compound & space group & case & theory & theoretical E_gap [eV] & measured \\
\hline
orthorhombic tridymite (SiO2) & C2221 & ε_[100] = +1.6%, uniaxial & HSE06 hybrid DFT & 7.27 & unstrained SiO2 (quartz, P3121): band gap = 9.0 eV (approximate) \\
MgMnTe2 & Cm & - & DFT (PBEsol) & 1.16 & - \\
CdPbS2 & P3m1 & - & B3LYP & 2.32 & - \\
ordered GaP0.375As0.25Sb0.375 & Pm & - & DFT (PBEsol) & 0.00 & - \\